- Zr2Co2FeNi (space group C2/m): r2SCAN total magnetic moment per atom 0.63 μ_B/atom